Simulation summary

DFT-LDA run on BaSrPt2In4 (P-1) (remark: doubtful: it includes the strain energy of another functional's geometry) finished: energy of mixing from BaPtIn2 and SrPtIn2 in the Cmcm structure = 5.276 meV/atom